## Pt2Rb2CsFrH4 (space group Amm2, orthorhombic)
HSE06 results
computed band gap: 2.1 eV

## MgZn4S5 (space group I-4m2)
LDA results
volume: 19 Å³ per atom

## PdBaO3 (space group C2/m, monoclinic)
r2SCAN results
remark: without LO-TO splitting
top optical phonon: 597 cm⁻¹

## HgF (dimercury difluoride) (space group I4/mmm, tetragonal)
r2SCAN+rVV10 results
remark: doubtful: two programs disagree under rVV10
mean distance to the nearest neighbour: 2.155 Å

## CdRb2GeSe4 (space group I-42m, tetragonal)
PBEsol+D3 results
computed band gap: 1.9 eV

## B4PBiSb2 (space group R3m, rhombohedral)
LDA results
energy of formation: 0.4 eV per atom

## CaAg2SiSeS3 (space group P1)
MACE-MPA-0 (machine-learned potential) results
remark: doubtful: it relaxed to a cell whose proportions differ from the given one's by over 8%
energy of formation: -0.8 eV per atom

## RbCsH2Br4 (space group I422, tetragonal), same cell size and shape as CsRbH2Cl4
r2SCAN results
remark: without LO-TO splitting
top optical phonon: 987 cm⁻¹

## CdGa2O4 (space group P-42m), +2.4% biaxial strain in the (001) plane
PBEsol results
lowest optical phonon at the zone centre (negative if imaginary): 89.61 cm⁻¹
mean electronic relative permittivity: 4.035
long-wavelength refractive index (mean over directions): 2.009

## GaLuO3 (space group R-3c, rhombohedral)
HSE06 results
volume: 11 Å³ per atom

## HgCdMgS3 (space group Cm, monoclinic)
r2SCAN results
mean electron mass: 0.18 electron masses

## CrNiF6 (space group R-3, rhombohedral), same cell size and shape as NiMoF6
r2SCAN+rVV10 results
computed band gap: 0.4 eV

## TaSrO3 (space group Imma, orthorhombic)
GAM results
volume: 14 Å³ per atom

## VTiSi (space group P4/nmm, tetragonal), uniaxial [100] strain of +2%
PBEsol results
volume: 14 Å³ per atom

## BiInF4 (space group C2/c)
r2SCAN results
lowest optical phonon at the zone centre (negative if imaginary): -88.22 cm⁻¹

## chalcopyrite copper aluminum selenide (space group I-42d, tetragonal)
SevenNet-0 (machine-learned potential) results
energy of formation: -0.6 eV per atom